Q: What does HSE06 with spin–orbit coupling give for electrons in SbAs3Se6 (space group P21/m)?
A: The absolute Seebeck coefficient S(T = 600 K) at doping level N = 1e+18 cm⁻³ is -504 uV/K, the absolute Seebeck coefficient S(T = 600 K) at doping level N = 1e+19 cm⁻³ is -307 uV/K, the absolute Seebeck coefficient S(T = 600 K) at doping level N = 1e+20 cm⁻³ is -121 uV/K and the absolute Seebeck coefficient S(T = 600 K) at doping level N = 1e+21 cm⁻³ is -38 uV/K.

Q: What does HSE06 with spin–orbit coupling give for Pb3O4 (space group Pbam, #55)?
A: The carrier concentration n = p in the undoped material at 900 K is 6.4e+14 cm⁻³.